formula; case; functional; remark; result
aqueous-phase scission of the germanium–silicon bond in Ge(GeH3)2(OH)-SiH3 (a molecular model for SiGe) by the F⁻ ion; 3 more waters included explicitly, 1 mol dm⁻³ etchant, proceeds directly with no adduct; ωB97M-V/SMD//B3LYP-D4; this method missed its lab check; "G_rel of the reactant complex (RC) at 25 °C, with the infinitely separated reactants set to zero 27.0 kJ/mol; intermediate free energy referenced to the free reactants (bond broken, entering group bonded to the centre, 25 °C) 132.2 kJ/mol; Gibbs free energy of the second transition state (H transfer) relative to the separated reactants at 25 °C 141.0 kJ/mol; ΔG of the product complex vs. separated reactants (25 °C) 39.4 kJ/mol"
SiCl4 adsorbed on the α-quartz SiO2 (0001) surface (9.7 geminal silanols nm⁻²); intact molecule, surface coverage 0.70 nm^-2; RPA@PBEsol//r2SCAN+rVV10; not checked against measurements; binding energy to the surface (negative if bound) -0.24 eV
CH3N(CH3)CHC on Al/Ni-terminated NiAl(110); -; optB88-vdW//rev-vdW-DF2; the same calculation in rev-vdW-DF2 missed its lab check; reaction energy to form it from the gases CH4, NH3 and H2 4.02 eV
two-atom system of uncharged Tc and Sb in free space; spin-polarized (unrestricted), lowest state found; scalar-relativistic MP2; "less sure, as one determinant describes the pair poorly; unlike r2SCAN's"; difference between the numbers of majority- and minority-spin electrons at 1.5 Å 0.00